First-principles data

When CuMn₂Al₃ (#123) is calculated with PBEsol+DMFT, the maximum dynamically screened moment of a d shell in the paramagnetic state is 2.139 Bohr magnetons and the max. d-shell μ_inst is 2.676 Bohr magnetons.

We ran MVS on Hf4AuGeC2 (P-6m2) and found that its density of states N(E) averaged over approximately EF ± 0.2 eV is 0.417 states/eV per atom.

We ran r2SCAN+rVV10 on NiPtO4 (P-3m1) (-3% uniaxial strain along [0001]) and found that its electron effective mass is 1.18 mₑ.

We ran r2SCAN+D3(BJ) on Hf2Ti2SnS10 (C2/m) (at 6 GPa) and found that its theoretical band gap is 0.16 eV.

When Ca₂HfMoO₆ (#225) is calculated with DFT-LDA, the volume per atom is 12.4 A^3/atom.

When Cs₂KHSe₂O₈ (#12) is calculated with GW (G₀W₀@HSE06), the theoretical minimum direct energy gap is 7.930 eV.

We ran GW (G₀W₀@r2SCAN) on BaLi₄Sb₂ (#166) ([0001]–[112̄0] shear strain: +2.25%) and found that its theoretical minimum direct energy gap is 1.924 eV and its median photon energy of the optical transitions is 4.207 eV.

When Hf₂V₂C₃N (#166) is calculated with r2SCAN meta-GGA, the density of states N(E) averaged over approximately EF ± 0.2 eV is 0.310 states/eV per atom, the Voigt–Reuss–Hill shear modulus is 188.4 GPa, the Hill-averaged Young's modulus is 459.2 GPa, the elastic stiffness c11 is 508.7 GPa, the elastic stiffness c12 is 137.3 GPa and the elastic stiffness c13 is 164.8 GPa.

We ran CAM-B3LYP on ε-O (pressurized to 6 GPa) and found that its theoretical band gap is 4.45 eV.

When Sc₃GaAl₃N₇ (#160) is calculated with r2SCAN meta-GGA, the electron effective mass is 0.48 mₑ.

We ran DFT (PBEsol) on CdGa₂AsPO₇ (#146) and found that its ΔEf is -1.59 eV atom⁻¹.

We ran r2SCAN meta-GGA on Na₂CN₂ (#12) (biaxially strained by +2% in the (001) plane) and found that its theoretical minimum direct energy gap is 4.066 eV.